Compound  Symmetry  Theory  Remark  Top optical phonon [cm⁻¹]
AlO6Sc3  Cm, no. 8  MACE-MPA-0 (machine-learned potential)  without LO-TO splitting  696